Simulation summary

compound  space group  system  method  remark  result
rhombohedral B₇N₅P₂  R3m, No. 160  (112̄0) plane strained biaxially by +1.5%  SevenNet-0 (machine-learned potential)  -  total energy per atom referenced to zero strain 5.474 meV atom⁻¹; average in-plane stress (σxx + σyy)/2 (tensile > 0) 7.484 GPa
trigonal PbGeSi  P3̄m1, No. 164  (0001) plane strained biaxially by -2.4%  DFT-PBEsol  doubtful  total energy per atom referenced to zero strain -1.997 meV atom⁻¹
hexagonal FePdS₂  P6̄m2, No. 187  -3% [0001] uniaxial strain, lateral dimensions fixed  MACE-MPA-0 (machine-learned potential)  -  total energy per atom referenced to zero strain 14.01 meV atom⁻¹; axial stress under uniaxial loading (tensile positive) -10.07 GPa
Mo  -  uniaxially strained by +1.2% along [001]  PET-MAD-S 1.6 (machine-learned potential)  -  total energy per atom referenced to zero strain 1.722 meV atom⁻¹; axial stress under uniaxial loading (tensile positive) 2.926 GPa
tetragonal Au₅Al  P4/mmm, No. 123  (001) plane strained biaxially by -0.8%  DFT-r2SCAN  doubtful  total energy per atom referenced to zero strain 0.762 meV atom⁻¹
trigonal Al₂B₆N₅P₃  P3m1, No. 156  uniaxially strained by -2% along [11̄00]  GFN1-xTB (tight binding)  -  total energy per atom referenced to zero strain 3.662 meV atom⁻¹; axial stress under uniaxial loading (tensile positive) -6.356 GPa
BaCu4P2  R-3m  -3% biaxial strain in the (0001) plane, other dimensions held  DFT-r2SCAN  doubtful  total energy per atom referenced to zero strain 25.06 meV atom⁻¹
PrAgAl3  I4mm  +1.5% biaxial strain in the (100) plane  PET-OMat-S (machine-learned potential)  -  total energy per atom referenced to zero strain 3.808 meV atom⁻¹; average in-plane stress (σxx + σyy)/2 (tensile > 0) 1.917 GPa
tetragonal CoPt₆Sn  P4/mmm, No. 123  (001) plane strained biaxially by -1%  PET-OMat-S (machine-learned potential)  -  total energy per atom referenced to zero strain 1.956 meV atom⁻¹; average in-plane stress (σxx + σyy)/2 (tensile > 0) -2.066 GPa
tetragonal SnO₂  I4/m, No. 87  +1.12% shear, axes [100] and [001]  DFT-r2SCAN  -  total energy per atom referenced to zero strain 0.390 meV atom⁻¹; τ 0.716 GPa
IrF4  Fdd2  +1% biaxial strain in the (100) plane  MACE-MPA-0 (machine-learned potential)  doubtful: it relaxed to a cell whose proportions differ from the given one's by over 8%  total energy per atom referenced to zero strain 0.316 meV atom⁻¹; average in-plane stress (σxx + σyy)/2 (tensile > 0) 0.370 GPa
monoclinic Y₂In₄O₉  Cm, No. 8  +2% biaxial strain parallel to (001), zero out-of-plane strain  PET-MAD-S 1.6 (machine-learned potential)  -  total energy per atom referenced to zero strain 11.36 meV atom⁻¹; average in-plane stress (σxx + σyy)/2 (tensile > 0) 6.775 GPa
triclinic Cu₄ZnCdSi₂S₄Se₄  P1, No. 1  +1% [010] uniaxial strain, lateral dimensions fixed  MACE-MPA-0 (machine-learned potential)  -  total energy per atom referenced to zero strain 0.637 meV atom⁻¹; axial stress under uniaxial loading (tensile positive) 0.979 GPa
cubic CuBC₄N₄  P4̄3m, No. 215  (110) plane strained biaxially by -2%  TM  -  total energy per atom referenced to zero strain 1.442 meV atom⁻¹; average in-plane stress (σxx + σyy)/2 (tensile > 0) -0.679 GPa
rhombohedral Mo₁₅Sn₂Se₁₉  R3̄c, No. 167  (0001) plane strained biaxially by -3%  GFN1-xTB (tight binding)  -  total energy per atom referenced to zero strain 9.289 meV atom⁻¹; average in-plane stress (σxx + σyy)/2 (tensile > 0) -2.317 GPa
orthorhombic WTiSi₂  Pmn2₁, No. 31  (010) plane strained biaxially by -1.2%  PET-MAD-S 1.6 (machine-learned potential)  doubtful: it relaxed to a cell whose proportions differ from the given one's by over 8%  total energy per atom referenced to zero strain 4.352 meV atom⁻¹; average in-plane stress (σxx + σyy)/2 (tensile > 0) -3.961 GPa
pyrochlore Bi₂Ir₂O₇  -  (111) plane strained biaxially by -1.5%  PET-OMAD-S (machine-learned potential)  -  total energy per atom referenced to zero strain 6.061 meV atom⁻¹; average in-plane stress (σxx + σyy)/2 (tensile > 0) -5.276 GPa
Pb5S2Se2Te  C2/m  -2.25% uniaxial strain along [010]  DFT-PBEsol  -  total energy per atom referenced to zero strain 6.578 meV atom⁻¹; axial stress under uniaxial loading (tensile positive) -3.407 GPa
Hf2ScN  P63/mmc  +3% biaxial strain in the (10-10) plane  DFT-r2SCAN  doubtful  total energy per atom referenced to zero strain 24.95 meV atom⁻¹
CsCl-type CoSi  Pm-3m  -0.5% uniaxial strain along [111]  PET-OMat-S (machine-learned potential)  -  total energy per atom referenced to zero strain 0.201 meV atom⁻¹; axial stress under uniaxial loading (tensile positive) -1.157 GPa
cubic TiMoMn₄  F4̄3m, No. 216  (001) plane strained biaxially by -1.6%  MACE-MPA-0 (machine-learned potential)  -  total energy per atom referenced to zero strain 4.899 meV atom⁻¹; average in-plane stress (σxx + σyy)/2 (tensile > 0) -3.965 GPa
monoclinic In₃PAsSb  Pm, No. 6  (001) plane strained biaxially by -2%  PET-OMAD-S (machine-learned potential)  -  total energy per atom referenced to zero strain 7.801 meV atom⁻¹; average in-plane stress (σxx + σyy)/2 (tensile > 0) -2.171 GPa
orthorhombic Bi₂Se₃  Pnma, No. 62  uniaxially strained by +0.75% along [010]  GFN1-xTB (tight binding)  doubtful: it relaxed to a cell whose proportions differ from the given one's by over 8%  total energy per atom referenced to zero strain 0.273 meV atom⁻¹; axial stress under uniaxial loading (tensile positive) 0.462 GPa
tetragonal IrPtAg₂Al₄  P4mm, No. 99  uniaxially strained by +3% along [100]  MACE-MPA-0 (machine-learned potential)  -  total energy per atom referenced to zero strain 3.002 meV atom⁻¹; axial stress under uniaxial loading (tensile positive) 1.806 GPa